5-cation-layer free-standing (111) slab of cubic P$\bar{4}$3m ZrO$_2$, at -3% biaxial strain, bare, held to its symmetry; r2SCAN+rVV10 (remark: not checked against measurements; keeps its phase only while its symmetry is held); vertical distance from cation layer 1 to cation layer 2, counted from the surface with positive bound charge: 3.075 Å; vertical distance from cation layer 2 to cation layer 3, counted from the surface with positive bound charge: 3.076 Å; vertical distance from cation layer 3 to cation layer 4, counted from the surface with positive bound charge: 3.071 Å; vertical distance from cation layer 4 to cation layer 5, counted from the surface with positive bound charge: 3.010 Å
slab model of the antipolar orthorhombic Pbca Hf$_{0.5}$Zr$_{0.5}$O$_2$ (210) surface (free-standing, 8 cation layers), indexed on a 10.0 × 5.2 × 5.1 Å cell, Hf and Zr in alternate planes, bare; r2SCAN+rVV10 (remark: not checked against measurements); cation layer 1–2 spacing (numbering from the higher-E$_{vac}$ side): 1.282 Å; cation layer 2–3 spacing (numbering from the higher-E$_{vac}$ side): 2.236 Å; cation layer 3–4 spacing (numbering from the higher-E$_{vac}$ side): 1.475 Å; cation layer 4–5 spacing (numbering from the higher-E$_{vac}$ side): 2.124 Å; cation layer 5–6 spacing (numbering from the higher-E$_{vac}$ side): 1.474 Å; cation layer 6–7 spacing (numbering from the higher-E$_{vac}$ side): 2.234 Å
a free-standing (101) film of 8 cation layers cut from non-polar orthorhombic (Pbcn) HfO2, indexed on a 4.9 × 5.7 × 5.2 Å cell, bare; r2SCAN+rVV10 (remark: not checked against measurements); d_1,2 (cation layers numbered from the surface, mean of both surfaces): 1.155 Å; d_2,3 (cation layers numbered from the surface, mean of both surfaces): 2.127 Å; d_3,4 (cation layers numbered from the surface, mean of both surfaces): 1.634 Å; d_4,5 (cation layers numbered from the surface, mean of both surfaces): 1.910 Å
(001)-cut slab of θ-Al$_2$O$_3$ (C2/m) with 6 cationic layers and vacuum on both sides, indexed on a 11.8 × 2.9 × 5.6 Å cell, bare; r2SCAN+rVV10 (remark: not checked against measurements; it may have no barrier to the lower form; only metastable); d_1,2 (cation layers numbered from the surface, mean of both surfaces): 2.798 Å; d_2,3 (cation layers numbered from the surface, mean of both surfaces): 2.831 Å; d_3,4 (cation layers numbered from the surface, mean of both surfaces): 2.620 Å
unsupported ultrathin film of rutile-phase TiO$_2$ (P42/mnm) consisting of 4 cation planes parallel to (110), at -2% biaxial strain, bare; r2SCAN+rVV10 (remark: not checked against measurements); d_1,2 (cation layers numbered from the surface, mean of both surfaces): 3.275 Å; d_2,3 (cation layers numbered from the surface, mean of both surfaces): 3.421 Å